First-principles data

K2HfZrO6 (Cm) by AM05 (remark: doubtful: it includes the strain energy of another functional's geometry) -> mixing energy relative to KHfO3 and KZrO3 in the C2/m structure -0.046 meV atom⁻¹